DFT results

Compound; System; Method; Remark; Result
clean Co(0001); "reaction HfCl4 → HfCl3* + Cl* at a full inhibitor layer of butylphosphonic acid (bound by BuPO3H2 → PC4H10O3* + ½ H2; 5.4 per nm²), less one molecule per cell,, supercell area 1.47 nm², p_gas = 10 Pa"; transition-state theory on r2SCAN+rVV10; "not checked against measurements; from a constrained structure, not a true saddle; the inhibitors move aside, over an unknown barrier; the top may be a constrained point on the way into the layer; with estimated vibrations"; "log10 of the prefactor of the reaction from the adsorbed state in s⁻¹ (250 °C) 12.4; log10 of the rate constant of the reaction from the adsorbed state in s⁻¹ (250 °C) 13.0; log10 of the reverse rate constant in s⁻¹ (250 °C) 4.9; log10 of the forward rate per site in s⁻¹, ignoring the reverse reaction (250 °C) 3.6"
(110)-oriented silicon terminated with one hydrogen per topmost surface atom; reaction Si-H* + MoCl5 → Si-Cl* + MoHCl4, supercell area 1.25 nm², p_gas = 10 Pa; transition-state theory on r2SCAN+rVV10; this method missed its lab check on sticking probabilities; "log10 of the prefactor of the reaction from the adsorbed state in s⁻¹ (250 °C) 12.2; log10 of the rate constant of the reaction from the adsorbed state in s⁻¹ (250 °C) 3.4"
pristine TiN(100); reaction AlH3(NMe3) → AlH2(NMe3)* + H* (AlH3(NMe3) = trihydrido(trimethylamine)aluminium), supercell area 1.16 nm², p_gas = 10 Pa; transition-state theory on r2SCAN+rVV10; "this method missed its lab check on sticking probabilities; its electronic state is in doubt; with estimated vibrations"; "log10 of the prefactor of the reaction from the adsorbed state in s⁻¹ (250 °C) 13.9; log10 of the rate constant of the reaction from the adsorbed state in s⁻¹ (250 °C) 0.3"
pristine NiAl(110); "reaction MoCl5 → MoCl4* + Cl* at a full inhibitor layer of butanethiol (bound by BuSH → C4H9S* + ½ H2; 6.5 per nm²), supercell area 0.92 nm², p_gas = 10 Pa"; transition-state theory on r2SCAN+rVV10; "not checked against measurements; a higher saddle may lie on the way; a surface atom is drawn up, over an unknown barrier; an unconfirmed saddle; the adsorbed precursor is ionized, so this holds only at about one per cell; the inhibitors move aside, over an unknown barrier; with estimated vibrations"; "log10 of the prefactor of the reaction from the adsorbed state in s⁻¹ (400 °C) 12.3; log10 of the rate constant of the reaction from the adsorbed state in s⁻¹ (400 °C) -2.1"
amorphous Al₂O₃ with no terminating surface groups; "reaction HfCl4 → HfCl3* + Cl* at a full inhibitor layer of aniline (bound by aniline → C6H6N* + H*; 2.7 per nm²), supercell area 1.11 nm², p_gas = 10 Pa"; transition-state theory on r2SCAN+rVV10; "not checked against measurements; one patch of a glass that a learned potential made; with estimated vibrations"; "log10 of the prefactor of the reaction from the adsorbed state in s⁻¹ (250 °C) 13.1; log10 of the rate constant of the reaction from the adsorbed state in s⁻¹ (250 °C) -5.2"
amorphous HfO₂ with 6.7×10¹⁴ OH/cm²; "reaction Hf(NMe2)4 → HfC8H24N4(H)* (in which the surface's O-H bond parts, with what it took from the surface in brackets; Hf(NMe2)4 = tetrakis(dimethylamido)hafnium) at a full inhibitor layer of imidazole (bound by imidazole + OH* → C3H3N2* + H2O; 3.3 per nm²), supercell area 1.19 nm², p_gas = 10 Pa"; transition-state theory on r2SCAN+rVV10; "not checked against measurements; from a constrained structure, not a true saddle; one patch of a glass that a learned potential made; the true top may be higher; with estimated vibrations"; log10 of the prefactor of the reaction from the adsorbed state in s⁻¹ (250 °C) 12.5
wz-CoO(0001) with 5.7 bridging OH nm⁻², as a model of the native oxide on cobalt; reaction RuCpEt(CO)2 → Ru(C5H5)(CO)2* + Et* (RuCpEt(CO)2 = dicarbonyl(cyclopentadienyl)(ethyl)ruthenium), supercell area 1.40 nm², p_gas = 10 Pa; transition-state theory on r2SCAN+rVV10; "this method missed its lab check on sticking probabilities; a lower path may exist; the saddle may be that of another motion; with estimated vibrations"; "log10 of the prefactor of the reaction from the adsorbed state in s⁻¹ (250 °C) 11.9; log10 of the rate constant of the reaction from the adsorbed state in s⁻¹ (250 °C) -5.0"
amorphous Si₃N₄ surface with 4.3 NH₂ nm⁻² and 4.3 NH nm⁻²; "reaction N-H* + MoCp2H2 → N-MoH2(C5H5)* + CpH (MoCp2H2 = bis(cyclopentadienyl)dihydridomolybdenum) at a full inhibitor layer of acetic acid (bound by AcOH + NH2* → C2H3O2* + NH3; 4.3 per nm²), less one molecule per cell,, supercell area 1.16 nm², p_gas = 10 Pa"; transition-state theory on r2SCAN+rVV10; "not checked against measurements; its edge-sharing tetrahedra may be unusually reactive; one patch of a glass that a learned potential made; the slab has a lower form; with estimated vibrations"; "log10 of the prefactor of the reaction from the adsorbed state in s⁻¹ (250 °C) 11.5; log10 of the rate constant of the reaction from the adsorbed state in s⁻¹ (250 °C) -21.4"
bare Ru(0001); "reaction MeSO3H → CH3O3S* + H* (by C-H scission; MeSO3H = methanesulfonic acid), 1.01 nm² cell, gas at 10 Pa"; transition-state theory on r2SCAN+rVV10; "this method missed its lab check on sticking probabilities; a lower, reacted state exists; with estimated vibrations"; "log10 of the prefactor of the reaction from the adsorbed state in s⁻¹ (250 °C) 12.8; log10 of the rate constant of the reaction from the adsorbed state in s⁻¹ (250 °C) 8.2"
bare Rh(111); "reaction Ru(EtCp)2 → Ru(EtCp)* + EtCp* (Ru(EtCp)2 = bis(ethylcyclopentadienyl)ruthenium) at a full inhibitor layer of butanethiol (bound by BuSH → C4H9S* + ½ H2; 7.0 per nm²), less one molecule per cell,, 0.99 nm² cell, gas at 10 Pa"; transition-state theory on r2SCAN+rVV10; "not checked against measurements; a surface atom is drawn up, over an unknown barrier; from a constrained structure, not a true saddle; r2SCAN+rVV10's magnetism here may be an artefact; the reference layer relaxed to a lower form; with estimated vibrations"; "log10 of the prefactor of the reaction from the adsorbed state in s⁻¹ (250 °C) 13.0; log10 of the rate constant of the reaction from the adsorbed state in s⁻¹ (250 °C) -41.0"
clean Cu(111); "reaction [C4H3S]* + HfCp(NMe2)3 → NMe2* + [C4H3S]Hf(C5H5)(NMe2)2* (HfCp(NMe2)3 = (cyclopentadienyl)tris(dimethylamido)hafnium) at a full inhibitor layer of thiophene (bound by thiophene → C4H3S* + ½ H2; 4.7 per nm²), less one molecule per cell,, supercell area 1.48 nm², p_gas = 10 Pa"; transition-state theory on r2SCAN+rVV10; "not checked against measurements; from a constrained structure, not a true saddle; with estimated vibrations"; "log10 of the prefactor of the reaction from the adsorbed state in s⁻¹ (250 °C) 12.7; log10 of the rate constant of the reaction from the adsorbed state in s⁻¹ (250 °C) -11.0"
amorphous SiO2 with 4.1 OH per nm²; "reaction O-H* + Mo(MeCp)(CO)2(NO) → O-Mo(CO)2(NO)* + MeCpH (Mo(MeCp)(CO)2(NO) = dicarbonyl(methylcyclopentadienyl)(nitrosyl)molybdenum) at a full inhibitor layer of (dimethylamino)trimethylsilane (bound by SiMe3(NMe2) + H* → SiC3H9* + C2H7N; 2.8 per nm²), 1.45 nm² cell, gas at 10 Pa"; transition-state theory on r2SCAN+rVV10; "not checked against measurements; a higher saddle may lie on the way; a structure isn't fully relaxed; from a constrained structure, not a true saddle; one patch of a glass that a learned potential made; the slab has a lower form; with estimated vibrations"; "log10 of the prefactor of the reaction from the adsorbed state in s⁻¹ (250 °C) 12.8; log10 of the rate constant of the reaction from the adsorbed state in s⁻¹ (250 °C) -21.4"
clean W(110); "reaction [C4H9S]* + Ta(NMe2)5 → NMe2* + [C4H9S]Ta(NMe2)4 (Ta(NMe2)5 = pentakis(dimethylamido)tantalum) at a full inhibitor layer of butanethiol (bound by BuSH → C4H9S* + ½ H2; 6.1 per nm²), less one molecule per cell,, supercell area 1.48 nm², p_gas = 10 Pa"; transition-state theory on r2SCAN+rVV10; "not checked against measurements; an inhibitor lifts off the surface, over an unknown barrier; from a constrained structure, not a true saddle; the reference layer relaxed to a lower form; with estimated vibrations"; "log10 of the prefactor of the reaction from the adsorbed state in s⁻¹ (250 °C) 9.6; log10 of the rate constant of the reaction from the adsorbed state in s⁻¹ (250 °C) -71.8"
clean Pt(111); reaction Ru(EtCp)(dmpd) → Ru(EtCp)* + dmpd* (Ru(EtCp)(dmpd) = (2,4-dimethylpentadienyl)(ethylcyclopentadienyl)ruthenium), supercell area 1.07 nm², p_gas = 10 Pa; transition-state theory on r2SCAN+rVV10; "this method missed its lab check on sticking probabilities; a higher saddle may lie on the way; crowded by its periodic images; its electronic state is in doubt; the adsorbed molecule has a nearly broken bond; the saddle may be that of another motion; with estimated vibrations"; "log10 of the prefactor of the reaction from the adsorbed state in s⁻¹ (250 °C) 13.7; log10 of the rate constant of the reaction from the adsorbed state in s⁻¹ (250 °C) -0.9"
bare CoSi2(111), ending in a Si-Co-Si trilayer; "reaction [C4H9S]* + Hf(NMe2)4 → NMe2* + [C4H9S]Hf(NMe2)3 (Hf(NMe2)4 = tetrakis(dimethylamido)hafnium) at a full inhibitor layer of butanethiol (bound by BuSH → C4H9S* + H*; 3.6 per nm²), 1.10 nm² cell, gas at 10 Pa"; transition-state theory on r2SCAN+rVV10; "not checked against measurements; a higher saddle may lie on the way; from a constrained structure, not a true saddle; the true top may be higher; with estimated vibrations"; "log10 of the prefactor of the reaction from the adsorbed state in s⁻¹ (250 °C) 7.4; log10 of the rate constant of the reaction from the adsorbed state in s⁻¹ (250 °C) -27.0"
clean distorted cubic-phase TaN(100); "reaction Hf(NMe2)4 → C8H23HfN4* + H* (by C-H scission, on the surface's metal atoms; Hf(NMe2)4 = tetrakis(dimethylamido)hafnium) at a full inhibitor layer of ethanol (bound by EtOH → C2H5O* + ½ H2; 7.8 per nm²), supercell area 1.54 nm², p_gas = 10 Pa"; transition-state theory on r2SCAN+rVV10; "not checked against measurements; from a constrained structure, not a true saddle; its electronic state is in doubt; the ideal slab's distortion is peculiar to this cell; with estimated vibrations"; "log10 of the prefactor of the reaction from the adsorbed state in s⁻¹ (250 °C) 6.6; log10 of the rate constant of the reaction from the adsorbed state in s⁻¹ (250 °C) -37.9"
clean Mo(110); reaction CoCp2 → Co(C5H5)* + C5H5* (CoCp2 = bis(cyclopentadienyl)cobalt), supercell area 1.12 nm², p_gas = 10 Pa; transition-state theory on r2SCAN+rVV10; "this method missed its lab check on sticking probabilities; crowded by its periodic images; from a constrained structure, not a true saddle; the adsorbed molecule has a nearly broken bond; with estimated vibrations"; "log10 of the prefactor of the reaction from the adsorbed state in s⁻¹ (250 °C) 13.2; log10 of the rate constant of the reaction from the adsorbed state in s⁻¹ (250 °C) -1.5"
bare C54-TiSi2(001); "reaction [C6H6N]* + MoCl5 → Cl* + [C6H6N]MoCl4 at a full inhibitor layer of aniline (bound by aniline → C6H6N* + H*; 4.5 per nm²), 1.57 nm² cell, gas at 10 Pa"; transition-state theory on r2SCAN+rVV10; "not checked against measurements; from a constrained structure, not a true saddle; the adsorbed precursor is ionized, so this holds only at about one per cell; the slab has a lower form; with estimated vibrations"; "log10 of the prefactor of the reaction from the adsorbed state in s⁻¹ (400 °C) 10.7; log10 of the rate constant of the reaction from the adsorbed state in s⁻¹ (400 °C) -1.7"
Mo native oxide, modeled as a-MoO₃ with 4.1 OH/nm²; reaction O-H* + Hf(MeCp)2Me2 → O-Hf(MeCp)Me2* + MeCpH (Hf(MeCp)2Me2 = dimethylbis(methylcyclopentadienyl)hafnium), supercell area 1.46 nm², p_gas = 10 Pa; transition-state theory on r2SCAN+rVV10; "this method missed its lab check on sticking probabilities; an upper limit; from a constrained structure, not a true saddle; one patch of a glass that a learned potential made; with estimated vibrations"; "log10 of the prefactor of the reaction from the adsorbed state in s⁻¹ (250 °C) 12.0; log10 of the rate constant of the reaction from the adsorbed state in s⁻¹ (250 °C) 3.1"
amorphous WO3 with 4.1 OH per nm² (a model of tungsten's native oxide), carrying the product of O-H* + MoOF4 → O-MoOF3* + HF; reaction MoOF3* + H2 → MoHF3(OH)*, 1.46 nm² cell, gas at 10 Pa; transition-state theory on r2SCAN+rVV10; "not checked against measurements; from a constrained structure, not a true saddle; one patch of a glass that a learned potential made; the precursor's own reaction is doubtful; with estimated vibrations"; "log10 of the prefactor of the reaction from the adsorbed state in s⁻¹ (250 °C) 10.1; log10 of the rate constant of the reaction from the adsorbed state in s⁻¹ (250 °C) -8.5"